Compound & Symmetry & Case & Functional & Result \\
\hline
ZrIr2Si & Cmcm & - & PBEsol & bulk modulus 250 GPa \\
NiAs-type AlP & P6$_3$/mmc, No. 194 & (10-10) facet, 18.6 Å thin film & r2SCAN & mean distance to the nearest neighbour 2.490 Å; distance between the film's outermost nuclei 17.77 Å; shortest distance between two atoms 2.439 Å \\